Simulation summary

Q: What does G₀W₀@r²SCAN (with r²SCAN's spin-orbit coupling added) give for In₅As₃Se₃ [Pmm2, #25]?
A: The calculated least direct gap by G0W0 with spin-orbit coupling is 1.03 eV and the calculated excess of the least direct gap over the band gap by G0W0 with spin-orbit coupling is 0.03 eV.

Task: estimate the r²SCAN+U result for Cr₈Mo₇SbF₄₈ [R3̄, #148].
Answer: bulk modulus 31 GPa

Q: What does r²SCAN+rVV10 give for La₂O₂Te [I4/mmm, #139]?
A: The bulk modulus is 75 GPa.

Task: estimate the the study of doping limits (r²SCAN+rVV10, against HSE06's band edges) result for Cd₂SiS₄ [I4̄2m, #121].
Answer: n-type doping limit below the conduction-band bottom 0.45 eV, p-type doping limit above the valence-band top 0.68 eV and higher doping limit 0.68 eV

Q: What does DFT (r2SCAN) give for TaVW intermetallic [Imma, #74]?
A: The net magnetic moment is 0.0 μB per atom.

Task: estimate the DD-r²SCANH with spin-orbit coupling result for Na₃AsSe₃ [P2₁3, #198].
Answer: excess of the least direct gap over the band gap by DD-r2SCANH 0.04 eV

Task: estimate the r²SCAN+U result for zirconium tin oxide (Zr₂SnO₆) [C2/m, #12].
Answer: calculated least direct gap 3.67 eV

Q: What does RPBE give for the (0001) surface of W₆Fe₇ intermetallic [R3̄m, #166] (remark: on the W side of (0001), next to W)?
A: The barrier to splitting adsorbed H2O in RPBE is 0.45 eV and the transition-state energy for splitting H2O in RPBE is -0.21 eV.

Task: estimate the r²SCAN+rVV10 result for rubidium silver hafnium telluride (RbAgHfTe₃) [P2₁/m, #11].
Answer: density 6.57 g/cm³, energy above competing phases -17 meV/atom and cohesive energy 3.94 eV/atom

Task: estimate the r²SCAN+U result for Mg₇FeVMo₁₅O₅₆ [P1, #1].
Answer: density 3.61 g/cm³ and energy above competing phases 11 meV/atom

Q: What does DFT (r2SCAN) give for gadolinium nickel germanide (GdNiGe₃) [Cmmm, #65]?
A: The density is 7.97 g/cm³, the energy above competing phases is -6 meV/atom, the cohesive energy is 4.66 eV/atom and the states at Fermi level is 0.24 per eV per atom.

Task: estimate the DFT (r2SCAN) result for the Brᵢ defect in strontium niobium oxide (Sr₇Nb₆O₂₁) [R3̄, #148].
Answer: volume that one added Br atom takes up 88.9 Å³ and change of the cell's net moment with one Br atom added 0.00 μB

Q: What does DFT (r2SCAN) give for the (111̄) surface of SnGeO₄ [P2₁/c, #14]?
A: The surface energy is 1.1 J/m².

Q: What does r²SCAN+U give for aluminum chromium fluoride (Al₂CrF₉) [P3̄m1, #164]?
A: The bulk modulus is 132 GPa.

Q: What does G0W0 with the Bethe-Salpeter equation (from r²SCAN) give for cesium potassium palladium fluoride (CsK₂PdF₅) [P4/mbm, #127]?
A: The calculated optical gap by G0W0 and the Bethe-Salpeter equation is 1.79 eV, the energy of the lowest direct exciton by G0W0 and the Bethe-Salpeter equation is 1.79 eV and the calculated binding energy of the exciton that the optical gap counts is 4.64 eV.

Q: What does r²SCAN, against HSE06's band edges give for the Fᵢ defect in Cu₂HgSiTe₂S₂ [C2, #5]?
A: The defect's donor level, below the conduction-band bottom is 0.67 eV, the defect's acceptor level, above the valence-band top is 0.34 eV and the defect's deepest level, from the nearer band edge is 0.34 eV.